DFT results

RPBE gives the arsenic dangling bond backed by two gallium atoms in the vicinity of the interface of Al2O3 with arsenic-terminated GaAs(001) (0.7 Å into the GaAs from interface 1, the upper As-terminated (001) face of GaAs against Al2O3, total charge 0, reaction: As-H → H in one of that atom's back bonds) (remark: one path at one site in one model; the bonds that change differ from those named; not checked against measurements) an E_a (forward) of 1.70 eV.